DFT results

4H-SiC (P63mc), B on C's site next to Be on Si's site, 4H polytype, charge 0, spin 1/2, on the hexagonal site of Si and the quasi-cubic site of C, about Cs symmetry, nucleus: B with 3 Si at 1.93 to 1.96 Å, part of the defect and with the most spin | hybrid DFT (HSE06) (remark: this charge is never the stable one; probably depends on the cell's size; in a test radical the isotropic part was over 25% off the all-electron value) | ¹¹B isotropic HFCC -0.22 MHz | b(¹¹B) (A∥ = a + 2b) 12.2 MHz
hexagonal boron nitride, boron–boron complex (B_{N}–B_{N}), at the measured lattice, charge +1, spin 1/2, about Cs symmetry, nucleus: B with 4 B at 1.56 to 1.81 Å, part of the defect and with the most spin, mean of 2 alike | DD-PBE0 on HSE06 geometries | ¹¹B isotropic HFCC 14.4 MHz | b(¹¹B) (A∥ = a + 2b) 14.7 MHz | boron-11 quadrupole coupling constant (QCC) 4.39 MHz | atomic spin population (Voronoi partitioning) 0.253 electrons